## BiAsSTe2 (space group R3m)
LDA results
remark: doubtful: the gap is so narrow that the bands may be crossed or inverted
calculated Eg (direct): 0.129 eV

## LaAlO3 (space group I4/mcm), +3% uniaxial strain along [001]
RPBE results
calculated Eg (direct): 3.481 eV
expt.: unstrained LaAlO3 (perovskite, R-3c): band gap = 5.6 eV